Simulation summary

PBEsol gives MgZn2Hg2S3Se2 [C2] a volume of 23.5 Å³/atom.
PBEsol gives Rh3Co7 [P-6m2] an average DOS within approximately ±0.4 eV of the Fermi level of 1.173 states/eV per atom, a spin polarization near E_F of -15.53 % and a maximum local spin moment of 1.798 Bohr magnetons.
r2SCAN+SOC gives a neutral H_i center in Cd4SSeTe2 [P-4m2] (32 atoms per supercell, pure elements as reference) (remark: doubtful: it includes the strain energy of another functional's geometry) an E_f of 1.65 eV.
EAM (force field) gives PtCuAl6 [Pmmm] a shear modulus (VRH average) of 42.23 GPa, a VRH Young's modulus of 109.9 GPa and a Poisson's ratio (Voigt–Reuss–Hill average) of 0.301.
HSE06 gives a Cu_Zn center (6-fold site) in NiZn2O4 [Imma] (substituted fraction x = 1/8) (remark: doubtful: the run may have ended in a false, metastable or unconverged electronic or spin state) a substitution energy E_sub of 2.22 eV.
vdW-DF gives the (010) surface of La2ZnPtO6 [P21/c] (11.4 Å film) an EA of 4.65 eV.
vdW-DF2 gives the (001) ScMnGe surface [P4/nmm] (13.4 Å thick film) a magnetic moment per atom of 0.69 Bohr magnetons per atom.
PBEsol predicts that FePd5 [Cmmm] has a magnetic moment per atom of 0.81 Bohr magnetons per atom.
HSE06 gives the (010) surface of Pb3CdSnTe5 [Cm] (9.0 Å film) a γ_surf of 0.15 J m-2.
r2SCAN gives Ca substituting for La in LaAlB2O6 [R-3] (1 in 4) a cell length a of 4.787 Å, a lattice constant c of 15.79 Å, an average distance from the dopant site to its 6 nearest neighbors of 2.432 Å and a relative change in volume per atom of -0.962 %.
rev-vdW-DF2 predicts that a neutral V_As center (site 2 of 5) in Al6As5Sb [P3m1] (48-atom host supercell) (remark: doubtful: the moment doesn't fit the electron count, so bands are partly filled on this k-mesh) has a computed HOMO-LUMO energy gap ΔE_HL of 0.000 eV.
HSE06 gives a neutral V_W center in Ti2WNi [P4/mmm] (32 atoms per supercell, pure elements as reference) (remark: doubtful: it includes the strain energy of another functional's geometry) an E_f of 2.15 eV.